First-principles data

## alpha-CsCl
GW (G₀W₀@PBE) results
calculated E_gap: 7.49 eV
expt.: band gap = 8.3 eV (CsCl type, mostly low-temperature values)

## YInTe2Cl2, sheet, +2.4% biaxial strain in its plane
GGA-PBEsol results
directional harmonic mean hole mass ⟨1/m_h*⟩⁻¹: 0.747 m₀

## InSbSe2Te, free-standing 2D crystal
HSE results
calculated direct band gap: 1.544 eV

## ZrPtS4, free-standing 2D crystal
SCAN results
electron affinity (EA): 5.24 eV

## rhombohedral HgGaSn2O6 (space group R3)
SevenNet-0 (machine-learned potential) results
remark: without LO-TO splitting
highest Γ-point phonon frequency: 594 cm-1

## monoclinic Ga2NP (space group Pm), +2% biaxial strain in the (100) plane
GGA-PBEsol results
calculated E_gap: 0.00 eV

## orthorhombic TaRuRhCo (space group Pmmm), at 7.5 GPa
WC results
electronic density of states near the Fermi level (within about 0.2 eV): 0.912 states/eV per atom
⟨v_F⟩: 3.829 10⁵ m/s

## tetragonal TiTa2Nb2Ru5 (space group P4/mmm), -1.5% biaxial strain in the (001) plane
r²SCAN results
unit cell dimension a: 3.017 Å
c-axis lattice parameter: 16.83 Å
density: 11.93 g/cm³
mean nearest-neighbour distance: 2.680 Å
smallest first-neighbour distance of ruthenium: 2.639 Å
longest center-to-vertex distance in the Ru coordination polyhedron: 3.276 Å

## CsPbBr2I (space group P4/mmm), -1.6% uniaxial strain along [110]
GGA-PBEsol results
V/N: 43.3 Å³/atom

## MoHfS4 (space group P-6m2)
DFT-LDA results
remark: doubtful: it includes the strain energy of another functional's geometry
formation energy from the elements: -1.21 eV atom⁻¹

## monoclinic GaAl5Sb3As3 (space group Pm), +1.5% uniaxial strain along [001], other dimensions held
HSE06@PBE results
calculated direct band gap: 1.132 eV

## CaBr2, sheet
PBE0@PBE results
electron affinity (EA): 1.61 eV